amorphous HfO2 with 6.7 OH per nm², carrying the product of O-H* + WF6 → O-WF5* + HF, reaction WF5* + H2 → WHF4* + HF, 1.19 nm² cell, gas at 10 Pa | transition-state theory on optB88-vdW//r²SCAN+rVV10 (remark: not checked against measurements; one patch of a glass that a learned potential made; the precursor's own reaction is doubtful) | log10 of the site-normalised net rate (s⁻¹) at 150 °C, parallel reactions not considered -17.5 | log10 of the site-normalised net rate (s⁻¹) at 250 °C, parallel reactions not considered -13.7 | log10 of the site-normalised net rate (s⁻¹) at 350 °C, parallel reactions not considered -11.2 | log10 of the site-normalised net rate (s⁻¹) at 450 °C, parallel reactions not considered -9.4